{"compound": "Si-I", "system": "carbon–tin complex (C(i)–Sn(Si)), charge +1, Cs symmetry, local vibrational mode: the 2nd highest of 2", "method": "PBEsol at r²SCAN's lattice", "harmonic wavenumber (64-site cell, one k-point) [cm-1]": 780}
{"compound": "α-cristobalite SiO2(101) with a single-silanol density of 4.9 nm⁻²", "system": "band of the rock of CH3 bonded to N (mixed with the C-C stretch of CH bonded to two C and Hf; the 2nd highest in wavenumber of 3 such; 3 modes per cell) at the reacting site after the step O-H* + HfCp(NMe2)3 → O-Hf(C5H5)(NMe2)2* + HNMe2, in-plane cell area of 1.6 nm²", "method": "GGA-PBEsol", "remark": "such values missed their lab check in r2SCAN+rVV10; the product may have lower forms", "harmonic wavenumber (intensity-weighted mean) [cm-1]": 1092}